DFT results

SevenNet-0 (machine-learned potential) run on Ag11AuSn4 [Pm, No. 6], two solute atoms far from each other finished: pair association energy (negative favors association) = -0.005 eV
PET-OMAD-S+D3(BJ) (machine-learned potential) run on Bi8ClSe5 [R-3m, No. 166], two solute atoms far from each other finished: pair association energy (negative favors association) = 0.156 eV
HSE06 run on Sr3Ca5LuAs6 [C2/m], close pair (remark: doubtful: it includes the strain energy of another functional's geometry) finished: pair association energy (negative favors association) = -0.249 eV
HSE06 run on Cd2Zn25 [P1, No. 1], middle impurity pair (remark: doubtful: it includes the strain energy of another functional's geometry) finished: pair association energy (negative favors association) = 0.028 eV
MACE-MPA-0+D3(BJ) (machine-learned potential) run on Hg2SSe5Te2Zn6 [P1, No. 1], two solute atoms far from each other finished: pair association energy (negative favors association) = -0.107 eV
MACE-MPA-0 (machine-learned potential) run on Al6HfZr5 [Ima2, No. 46], two solute atoms far from each other finished: pair association energy (negative favors association) = 0.000 eV
r2SCAN run on Sc5CNCl7 [P1], close pair (remark: doubtful: the reference from which the result counts may be unsound) finished: pair association energy (negative favors association) = 0.188 eV
r2SCAN run on AsLa3Mg6P8Zn3 [P31m, No. 157], close dopant pair (remark: doubtful: the cell, or its vacuum, may be too small for this result) finished: pair association energy (negative favors association) = 0.013 eV
WC run on Ga2Al4P5Se [Cm], far pair (remark: doubtful: it includes the strain energy of another functional's geometry) finished: pair association energy (negative favors association) = 0.138 eV
PBEsol run on AgCu3Pd5Y9 [Cm, No. 8], close dopant pair (remark: doubtful: the reference from which the result counts may be unsound) finished: pair association energy (negative favors association) = -0.006 eV
HSE06 run on LuO12Sr5 [Cm, No. 8], close dopant pair (remark: doubtful: it includes the strain energy of another functional's geometry) finished: pair association energy (negative favors association) = -0.519 eV
PET-OMAD-S (machine-learned potential) run on Be6Nb8V [Pm, No. 6], two solute atoms far from each other finished: pair association energy (negative favors association) = 0.130 eV